| formula | space group | case | functional | work function [eV] | expt. |
|---|---|---|---|---|---|
| (100)-oriented TiTaGeSi3 surface | C2 | thickness t = 8.4 Å | PBEsol | 4.4 | - |
| (0001)-oriented Fe2O3 surface | R-3c | thickness t = 8.9 Å | PBE | 4.0 | work function = 5.4 eV (α, single crystal, (0001) face, polished and annealed) |
| (110)-oriented MnNiAl2 surface | P4/mmm | thickness t = 7.8 Å | PBE | 4.8 | - |
| (11-20)-oriented TaVC surface | P3m1 | thickness t = 4.5 Å | PBEsol | 3.8 | - |
| (11-20)-oriented ZrTiVN3 surface | P3m1 | thickness t = 7.6 Å | PBEsol | 3.2 | - |
| CoNiO4 | P2/m | sheet, 3 layers | LDA | 8.1 | - |
| delta′-NbN | P63/mmc | (10-10) surface, 5.2 Å film | PBEsol | 3.0 | NbN (phase not stated): work function = 3.92 eV |
| (110)-oriented C49 ZrSi2 surface | - | thickness t = 14.3 Å | PBE | 3.1 | ZrSi2 (Cmcm): work function = 3.95 eV |